First-principles data

| crystal | symmetry | system | functional | remark | result |
|---|---|---|---|---|---|
| PdCu2Sn4 | R-3m | (10-11) surface, 11.0 Å film | rMS-RPBEl | doubtful: it includes the strain energy of another functional's geometry | surface energy γ 0.7 J m⁻² |
| Hf$_6$NiPd$_5$Ga$_6$ intermetallic | P3, no. 143 | two widely spaced dopants | HSE06 | doubtful: it includes the strain energy of another functional's geometry | binding energy E$_b$ of the defect pair (negative for attraction) -0.015 eV |
| Ta2CN | P-3m1 | P substituting for N, 1 in 8 | r2SCAN | - | unit-cell edge length a 3.049 Å; unit-cell parameter c 11.54 Å; mean distance between the dopant and its 6 nearest neighbours 2.418 Å; ΔV/V (per-atom volumes) 3.093 % |
| CaZnIn intermetallic | Pnma, no. 62 | neutral antisite In on the Zn sublattice ($\mathrm{In_{Zn}}$), supercell size: 24 atoms, reference: pure elements | r2SCAN+SOC | doubtful: it includes the strain energy of another functional's geometry | energy of formation -0.2 eV |
| In$_5$Al intermetallic | Cmmm, no. 65 | - | HSEsol | - | calculated band gap 0.0 eV |
| CoCrAs$_2$ (cobalt chromium arsenide) | Pmn2$_1$, no. 31 | - | r2SCAN | - | volume 15 Å3/atom |
| TiZn intermetallic | P4/mmm, no. 123 | (101)-oriented surface, 13.5 Å thick layer | LDA | - | DOS near E$_F$ (about ±0.2 eV) 1.258 states/eV per atom |
| Ti$_3$TaCoAl$_5$ intermetallic | P4mm, no. 99 | - | PET-OMat-S (machine-learned potential) | - | E$_f$ -0.4 eV per atom |
| CsPrS2 | R-3m | (11-20) surface, 8.4 Å film | PBEsol | - | mean NN distance 2.877 Å; separation of the film's two opposite outermost atomic planes 6.782 Å; shortest interatomic distance 2.650 Å |
| ScFe$_6$Ge$_4$ (scandium iron germanide) | R$\bar{3}$m, no. 166 | (0001)-oriented surface, 13.1 Å thick layer | vdW-DF2 | not the ground state | calculated band gap 0.0 eV |
| orthorhombic copper germanate | Pmma, no. 51 | P incorporated on the Ge sublattice ($\mathrm{P_{Ge}}$), 1 of 6 replaced | HSE06 | not the ground state; doubtful: it includes the strain energy of another functional's geometry | substitutional energy -0.7 eV |
| RbSe (rubidium selenide) | P31m, no. 157 | Cs incorporated on the Rb sublattice ($\mathrm{Cs_{Rb}}$) (site 1 of 2), 1 of 18 replaced | PBE0 | - | calculated maximum gap around the Fermi energy 2.687 eV; calculated E$_{LUMO}$ − E$_{HOMO}$ 2.687 eV |
| PbTa$_2$V$_2$O$_{11}$ (lead tantalum vanadium oxide) | R$\bar{3}$m, no. 166 | - | rSCAN | - | lowest photon energy hν with α ≥ 10 μm⁻¹ 3.766 eV; reflectance (589 nm) 15.59 %; refractive index at 589 nm 2.305; imaginary refractive index (589 nm) 0.000; refractive index at 193 nm 1.993; imaginary refractive index (193 nm) 1.448 |
| ordered Sn$_{0.25}$Ge$_{0.1875}$Si$_{0.5625}$ | Pm, no. 6 | In incorporated on the Sn sublattice ($\mathrm{In_{Sn}}$) (next to 2 Si and 2 Sn), 1 of 8 replaced | HSE06 | doubtful: it includes the strain energy of another functional's geometry | substitutional energy 0.6 eV |
| Mn5Si3-type pentaniobium trisilicide | - | - | PBEsol+DMFT | - | highest long-lived on-site d-electron moment in the paramagnetic (PM) phase 0.146 μB; highest instantaneous on-site magnetic moment of the d electrons 1.744 μB |
| Y3CuGa2Al3 | P-62m | (10-10) surface, 12.0 Å film | vdW-DF2 | - | WF 3.6 eV |
| Sr$_2$VN$_3$ (strontium vanadium nitride) | C2/c, no. 15 | (001)-oriented surface, 18.3 Å thick layer | HSE06 | - | surface energy γ 1.0 J m⁻² |
| Ti$_4$Ni$_2$P$_3$ (titanium nickel phosphide) | Amm2, no. 38 | (010)-oriented surface, 10.7 Å thick layer | HSE06 | - | DOS near E$_F$ (about ±0.2 eV) 0.504 states/eV per atom |
| Rb$_2$GeClBr$_3$ | Immm, no. 71 | (100)-oriented surface, 10.3 Å thick layer | HSE06 | - | electron affinity (EA) 3.0 eV |
| Pd2 S4 U1 | C2/c, no. 15 | - | LDA | - | highest spin magnetic moment among all atomic sites 1.606 μB |
| TaV$_5$C$_6$ (tantalum vanadium carbide) | C2/m, no. 12 | (010)-oriented surface, 4.4 Å thick layer | r2SCAN | - | surface energy γ 3.4 J m⁻² |
| Mo$_3$NiB$_3$ (molybdenum nickel boride) | Cmcm, no. 63 | C incorporated on the B sublattice ($\mathrm{C_{B}}$) (next to 2 B), 1 of 18 replaced | HSE03 | - | DOS near E$_F$ (about ±0.4 eV) 0.301 states/eV per atom |
| Ru2RhAl3 | P4/mmm | Ag substituting for Rh, 1 in 4 | AM05 | - | DOS near E$_F$ (about ±0.4 eV) 0.524 states/eV per atom |
| Ge2 Ni2 Tb1 | I4/mmm, no. 139 | - | CHGNet 0.3.0 (machine-learned potential) | - | volume 16 Å3/atom |
| stannite copper zinc germanium selenide | I$\bar{4}$2m, no. 121 | Te incorporated on the Cu sublattice ($\mathrm{Te_{Cu}}$), 1 of 10 replaced | PBEsol | - | substitutional energy 2.3 eV |
| Pd$_8$AuIn$_2$ intermetallic | C2/m, no. 12 | (001)-oriented surface, 6.0 Å thick layer | PET-MAD-S 1.6 (machine-learned potential) | - | surface energy γ 1.5 J m⁻² |
| BaZrP$_2$ (barium zirconium phosphide) | R$\bar{3}$m, no. 166 | (11$\bar{2}$0)-oriented surface, 7.8 Å thick layer | r2SCAN+SOC | doubtful: it includes the strain energy of another functional's geometry | surface energy γ 0.8 J m⁻² |
| FeCoAl2 | Fm-3m | (110) surface, 10.0 Å film | PBEsol | - | surface energy γ 2.5 J m⁻² |
| ZrAuZn2 | Fm-3m | (110) surface, 4.5 Å film | PBEsol | - | surface energy γ 1.3 J m⁻² |
| RbMnI$_3$ (rubidium manganese iodide) | P$\bar{1}$, no. 2 | Te incorporated on the I sublattice ($\mathrm{Te_{I}}$) (4-fold site), 1 of 18 replaced | r2SCAN | - | unit-cell edge length a 7.587 Å; b 7.779 Å; unit-cell parameter c 8.614 Å; average distance from the dopant site to its nearest neighbor 2.569 Å; ΔV/V (per-atom volumes) -0.841 % |
| FrCoF$_3$ (francium cobalt fluoride) | P6$_3$/mmc, no. 194 | Cu incorporated on the Co sublattice ($\mathrm{Cu_{Co}}$), 1 of 6 replaced | r2SCAN | - | unit-cell edge length a 6.391 Å; unit-cell parameter c 5.267 Å; ΔV/V (per-atom volumes) -0.849 % |
| CaNiSi$_3$ (calcium nickel silicide) | I4mm, no. 107 | neutral vacancy on the Si sublattice ($\mathrm{V_{Si}}$) (5-fold site), supercell size: 25 atoms, reference: pure elements | PET-OMat-S (machine-learned potential) | - | energy of formation 1.4 eV |